Simulation summary

Task: estimate the hybrid DFT (HSE06) result for MoBr2Cl in Pmmn.
Answer: sizes of the largest moments within atomic spheres (Mo) 2.01 μB